Simulation summary

A surface Pt atom (bonded to 9 Pt, and to C and O of the adsorbate; 0.4 Å above the adsorbate-free surface's top heavy atom) beside the adsorbed product of the step OMe* → O* + CH3* (earlier: OMe is adsorbed alone) on clean Pt(111) surface (surface coverage 0.94 nm⁻²) was studied in r²SCAN+rVV10 (remark: the program warned about the relaxation's electronic state; the product may have lower forms), where its d_min(Pt–Pt) equals 2.67 angstrom, its longest Pt–Pt bond equals 3.11 angstrom, its platinum–carbon bond distance to the adsorbate equals 2.06 angstrom and its platinum–oxygen bond distance to the adsorbate equals 2.07 angstrom.